DFT results

[r2SCAN+rVV10//rev-vdW-DF2] NH2 adsorbed on (211)-oriented rhodium after prior adsorption of 1.7 C₅H₅ groups per nm², cell cross-section 1.78 nm^2 (remark: the same calculation in rev-vdW-DF2 missed its lab check on clean surfaces; the search may have missed a lower arrangement of the layer; the slab's lower magnetic state isn't used): E_form using NH3 gas and H2 gas as references = -0.99 eV
[HSE06 (relaxed in HSE06)] low-density a-InGaZnO4 (5.24 g/cm³) with interstitial O, site hosting a peroxide anion at net defect charge 0, cation–O distances 1.89 Å (Ga) and 2.11 Å (Zn) for one atom, 1.93 Å (Ga) and 2.18 Å (Zn) for the other, electron chemical potential at the CBM, ½O2 reference state (remark: a learned potential made the glass; not checked against measurements, and a related check on crystals missed; one site in one model; includes a lasting rearrangement of the glass): energy of formation for charge state -2 = -1.60 eV
[rev-vdW-DF2] Mo(cyclo[C(CH2)CHCHCHCHCH])(PhMe) adsorbed on Mo(110) precovered with 9.1 O per nm², cell cross-section 1.75 nm^2 (remark: this method missed its lab check on clean surfaces): formation energy relative to Mo(s), CH4(g) and H2(g) = 12.51 eV
[RPBE//rev-vdW-DF2] Ni(PF3) adsorbed at 1.9 PF3 nm⁻² precoverage on the Ni-terminated δ-Ni2Si(100) surface (axes b<a<c), cell cross-section 1.05 nm^2 (remark: the same calculation in rev-vdW-DF2 missed its lab check on clean surfaces): ΔE_form (ref. Ni(s), HF(g), PH3(g), H2(g)) = -2.13 eV, change in adsorption energy relative to the clean surface (positive = weaker binding) = 0.13 eV